La<sub>8</sub>CoRhIr<sub>2</sub> [P2/m] was studied in r2SCAN meta-GGA, where its states at Fermi level with spin-orbit coupling equals 0.71 per eV per atom and its cohesive energy with spin-orbit coupling equals 4.92 eV/atom. RbNaAgSb [P2<sub>1</sub>/m] was studied in r2SCAN+rVV10, where its energy above hull equals 7 meV/atom, its cohesive energy equals 2.42 eV/atom, its density equals 4.53 g/cm³ and its formation energy with spin-orbit coupling equals -0.440 eV/atom. VRh<sub>6</sub>Ga<sub>5</sub> [Cmmm] was studied in r2SCAN meta-GGA, where its nearest neighbours (Rh–Ga) equals 2.57 Å and its nearest neighbours (V–Rh) equals 2.63 Å. Rh<sub>2</sub>MnAl [P4/mmm] was studied in r2SCAN meta-GGA, where its unscreened plasma energy of free electrons equals 4.33 eV, its least unscreened plasma energy over polarisations equals 4.10 eV, its lowest plasmon equals 17.10 eV, its sunlight absorbed by an opaque piece equals 46 %, its daylight through a 10 nm film equals 28 % and its width of hyperbolic range equals 0.00 eV.